Computed values

r²SCAN+rVV10 run on a parallel bilayer of ZrSe2 midway between AbC AbC and AbC BcA stacking, sites lettered from the bottom, anions in capitals (remark: not checked against measurements) finished: energy relative to AbC AbC stacking = 28.65 meV per unit cell, interlayer spacing between the facing atomic planes = 3.249 Å